Computed values

DFT-LDA run on HfZrIr2Sn2 intermetallic (Pmn21, #31) (remark: doubtful: it includes the strain energy of another functional's geometry) finished: mixing enthalpy with respect to Pnma HfIrSn and Pnma ZrIrSn = 0.321 meV/atom